{"compound": "Ca₃(AsO₄)₂ (calcium orthoarsenate)", "space_group": "R3̄m, No. 166", "method": "DFT-r2SCAN", "4s orbital population per As atom (occupied states)": 0.5, "occupied As 4s band center relative to the valence band maximum [eV]": -7.70, "4p orbital population per As atom (occupied states)": 1.2, "occupied As 4p band center relative to the valence band maximum [eV]": -4.27, "2p orbital population per O atom (occupied states)": 5.1, "occupied O 2p band center relative to the valence band maximum [eV]": -1.93}
{"compound": "ZrPd2Al5", "space_group": "I4/mmm", "method": "DFT-r2SCAN", "4d orbital population per Zr atom (occupied states)": 3.5, "band center ε_4d − E_F of occupied Zr states [eV]": -2.38, "4d orbital population per Pd atom (occupied states)": 9.3, "band center ε_4d − E_F of occupied Pd states [eV]": -4.32, "3p orbital population per Al atom (occupied states)": 2.1, "band center ε_3p − E_F of occupied Al states [eV]": -3.97}
{"compound": "Y5Si2Sb2", "space_group": "Cmce", "method": "r²SCAN+rVV10", "4d orbital population per Y atom (occupied states)": 2.1, "band center ε_4d − E_F of occupied Y states [eV]": -2.46, "3p orbital population per Si atom (occupied states)": 3.1, "band center ε_3p − E_F of occupied Si states [eV]": -2.41, "5s orbital population per Sb atom (occupied states)": 1.5, "band center ε_5s − E_F of occupied Sb states [eV]": -9.77}
{"compound": "Ba₂NbMoN₅", "space_group": "Cmc2₁, No. 36", "method": "DFT-r2SCAN", "2p orbital population per N atom (occupied states)": 4.2, "occupied N 2p band center relative to the valence band maximum [eV]": -2.11}
{"compound": "Gd₅O₄(TeO₃)₂Br₃", "space_group": "C2/m, No. 12", "method": "DFT-r2SCAN", "5d orbital population per Gd atom (occupied states)": 1.2, "occupied Gd 5d band center relative to the valence band maximum [eV]": -2.34, "4f orbital population per Gd atom (occupied states)": 7.1, "occupied Gd 4f band center relative to the valence band maximum [eV]": -2.46, "5s orbital population per Te atom (occupied states)": 1.3, "occupied Te 5s band center relative to the valence band maximum [eV]": -8.25}
{"compound": "Rh₂MoGa", "space_group": "P4/mmm, No. 123", "method": "DFT-r2SCAN", "4d orbital population per Rh atom (occupied states)": 8.3, "band center ε_4d − E_F of occupied Rh states [eV]": -3.26, "4d orbital population per Mo atom (occupied states)": 5.0, "band center ε_4d − E_F of occupied Mo states [eV]": -2.93, "4s orbital population per Ga atom (occupied states)": 1.0, "band center ε_4s − E_F of occupied Ga states [eV]": -7.99}
{"compound": "La₂ScRh₃Ge₄", "space_group": "P4̄m2, No. 115", "method": "DFT-r2SCAN", "4d orbital population per Rh atom (occupied states)": 8.4, "band center ε_4d − E_F of occupied Rh states [eV]": -2.51, "4s orbital population per Ge atom (occupied states)": 1.4, "band center ε_4s − E_F of occupied Ge states [eV]": -8.79, "4p orbital population per Ge atom (occupied states)": 2.9, "band center ε_4p − E_F of occupied Ge states [eV]": -2.86}
{"compound": "Ag4BrCl2F", "space_group": "Pmn21", "method": "r²SCAN+rVV10", "2p orbital population per F atom (occupied states)": 5.7, "occupied F 2p band center relative to the valence band maximum [eV]": -3.58}
{"compound": "NiPSe₃ (nickel phosphorus triselenide)", "space_group": "R3̄, No. 148", "method": "r²SCAN+rVV10", "3d orbital population per Ni atom (occupied states)": 8.6, "occupied Ni 3d band center relative to the valence band maximum [eV]": -2.26, "3p orbital population per P atom (occupied states)": 3.1, "4p orbital population per Se atom (occupied states)": 4.4, "occupied Se 4p band center relative to the valence band maximum [eV]": -3.06}
{"compound": "La₅Ni₂Pd₅", "space_group": "C2/m, No. 12", "method": "DFT-r2SCAN", "5d orbital population per La atom (occupied states)": 2.1, "band center ε_5d − E_F of occupied La states [eV]": -2.32, "4f orbital population per La atom (occupied states)": 0.2, "band center ε_4f − E_F of occupied La states [eV]": -2.14, "3d orbital population per Ni atom (occupied states)": 8.9, "band center ε_3d − E_F of occupied Ni states [eV]": -1.48}
{"compound": "CeU₃O₈", "space_group": "Cmmm, No. 65", "method": "r²SCAN+U", "5f orbital population per U atom (occupied states)": 2.6, "band center ε_5f − E_F of occupied U states [eV]": -2.02, "2p orbital population per O atom (occupied states)": 4.7, "band center ε_2p − E_F of occupied O states [eV]": -4.56}
{"compound": "Sc₅AsP₄", "space_group": "I4/m, No. 87", "method": "DFT-r2SCAN", "3d orbital population per Sc atom (occupied states)": 1.8, "4s orbital population per As atom (occupied states)": 1.6, "band center ε_4s − E_F of occupied As states [eV]": -10.65, "4p orbital population per As atom (occupied states)": 4.0, "band center ε_4p − E_F of occupied As states [eV]": -2.51, "3p orbital population per P atom (occupied states)": 4.1}